First-principles data

| Crystal | System | Theory | Remark | Transition-state energy referenced to the reactants at infinite separation [eV] | Activation barrier relative to the adsorbed state [eV] | Change in transition-state energy due to the inhibitor (inhibited − uninhibited, most favorable site on each) [eV] |
|---|---|---|---|---|---|---|
| bare Ru(0001) surface | reaction Hf(NEtMe)4 → C12H31HfN4* + H* (by C-H scission; Hf(NEtMe)4 = tetrakis(ethylmethylamido)hafnium) at a full inhibitor layer of butanal (bound by butanal → C4H7O* + ½ H2; 3.8 per nm²), simulation cell cross-section 1.57 nm² | rev-vdW-DF2//r2SCAN+rVV10 | not checked against measurements; an unconfirmed saddle; the inhibitors move aside, over an unknown barrier | 0.69 | 1.37 | 3.40 |